## cubic InP (F-43m, No. 216), phosphorus self-interstitial, charge +2, spin 1/2, about C3v symmetry, nucleus: In with 4 P at 2.54 to 2.63 Å, 3.42 Å from the atom with the most spin, mean of 3 alike
r2SCAN on HSE06 geometries results
remark: this charge is never the stable one
N↑ − N↓ in the atom's Voronoi cell: 0.016 electrons

## the 180° domain wall on (010) in polar orthorhombic (Pca21) ZrO2, with the tetragonal pattern reversed and the polar layers in register, which is locally Pbca, strained across the polar axis by +1.5% along a and 0% along b
HSE06 on r2SCAN+rVV10 geometries results
remark: not checked against measurements
domain wall formation energy per unit area: 22.9 mJ/m²
areal energy barrier for the whole domain wall to move by one step, oxygen not leaving its cation tetrahedron: 506.7 mJ/m²

## amorphous Si3N4 with 4.3 NH2 and 4.3 NH per nm², reaction [C5H7O2]* + Mo(CO)6 → [C5H7O2]Mo(CO)5* + CO at a full inhibitor layer of acetylacetone (enol) (bound by Hacac + NH2* → C5H7O2* + NH3; 3.4 per nm²), less one molecule per cell,, 1.16 nm² cell, gas at 10 Pa
transition-state theory on HSE06-D3(BJ)//r2SCAN+rVV10 results
remark: not checked against measurements; an unconfirmed saddle; its edge-sharing tetrahedra may be unusually reactive; one patch of a glass that a learned potential made; the slab has a lower form; with estimated vibrations
Arrhenius activation energy of the reaction from the adsorbed state at 250 °C: 1.34 eV
log10 of the rate constant from the adsorbed state in s⁻¹ at 250 °C: -0.4
log10 of the reverse rate constant in s⁻¹ at 250 °C: 5.2
lg of the reactive collision probability at the surface at 250 °C: -12.0

## wurtzite AlN with 16.7% Ca and 16.7% Ti on the cation sublattice, (0001) film, +1% biaxial strain, one Al32Ca8Ti8N48 SQS, single-domain
DFT (LDA) results
remark: not checked against measurements
C11: 278 GPa
C12: 133 GPa
C13: 118 GPa
C33: 209 GPa
C44: 88 GPa

## ligand redistribution MoCl4(g) + AlI3(g) → MoCl3I(g) + AlClI2(g)
ωB97X-D3(BJ) results
S(products) − S(reactants) at 298 K and 1 bar: 19.3 J/(mol K)
ZPE contribution to the enthalpy of reaction: 0.3 kJ/mol

## gaseous Bi(NMe2)3, name: tris(dimethylamido)bismuth
binary-encounter-Bethe (BEB) theory on Hartree-Fock orbitals with an ωB97M-V threshold results
remark: not checked against measurements
total electron-impact ionization cross section Q_ion(50 eV): 27.1 Å²
total electron-impact ionization cross section Q_ion(70 eV): 28.6 Å²
total electron-impact ionization cross section Q_ion(100 eV): 27.7 Å²
total electron-impact ionization cross section Q_ion(200 eV): 21.7 Å²
total electron-impact ionization cross section Q_ion(500 eV): 12.7 Å²
total electron-impact ionization cross section Q_ion(1000 eV): 7.64 Å²

## Zn impurity at the Σ5 (310)[001] symmetric tilt grain boundary in face-centered cubic Rh, one solute per 0.91 nm² of boundary area
RPBE results
remark: only its sign in r2SCAN was checked against measurements
Rice-Wang change in cleavage work per impurity atom (negative when embrittling), impurity left in place on cleavage: -0.19 eV

## Pd segregant at the Σ11 (113)[1-10] STGB in fcc Cu, one solute per 0.85 nm² of boundary area
DFT-PBEsol results
remark: only its sign in r2SCAN was checked against measurements
Rice-Wang change in work of separation per solute atom, solute at its most stable site on either fracture surface (negative if embrittling): 0.04 eV

## a free-standing (010) film of 6 cation layers cut from monoclinic (P21/c) Hf0.5Zr0.5O2, Hf and Zr in alternate planes, with 1 HCl taken up on each face per 27 Å² cell
r2SCAN+rVV10 results
remark: not checked against measurements; sensitive to the arrangement of H
effective co-ordination number of cation layer 1, counting inwards from the face whose vacuum level is higher: 6.1
effective co-ordination number of cation layer 2, counting inwards from the face whose vacuum level is higher: 6.7
effective co-ordination number of cation layer 3, counting inwards from the face whose vacuum level is higher: 6.7
effective co-ordination number of cation layer 4, counting inwards from the face whose vacuum level is higher: 6.7
effective co-ordination number of cation layer 5, counting inwards from the face whose vacuum level is higher: 6.6
effective co-ordination number of cation layer 6, counting inwards from the face whose vacuum level is higher: 6.1

## Mo(110)-(2×1) with 0.5 ML of O in threefold hollow sites, reacted Si(nPr)Cl3 (split into C3H7Cl2Si (on O) and Cl (on Mo)), coverage 0.89 × 10¹⁴ cm⁻²
r2SCAN on r2SCAN+rVV10 geometries results
remark: other products may be lower
work function with the adsorbate present: 4.59 eV

## NiAl (Pm-3m, No. 221), freestanding 1.21 nm thick membrane with (110) surface orientation, made, slab of 6 atomic layers, ordered O adlayer (8.6 atoms/nm²) on the top surface
DFT-r2SCAN results
density of states at the Fermi energy per conductor atom: 0.365 states/(eV atom)

## gaseous Mo(NtBu)(NMe2)2, name: (tert-butylimido)bis(dimethylamido)molybdenum
binary-encounter-Bethe (BEB) theory on Hartree-Fock orbitals with an ωB97M-V threshold results
remark: not checked against measurements; Hartree-Fock's electronic state may differ from DFT's; a ground state's spin is unsure
total electron-impact ionization cross section Q_ion(50 eV): 32.0 Å²
total electron-impact ionization cross section Q_ion(70 eV): 33.9 Å²
total electron-impact ionization cross section Q_ion(100 eV): 33.0 Å²
total electron-impact ionization cross section Q_ion(200 eV): 26.2 Å²
total electron-impact ionization cross section Q_ion(500 eV): 15.4 Å²
total electron-impact ionization cross section Q_ion(1000 eV): 9.35 Å²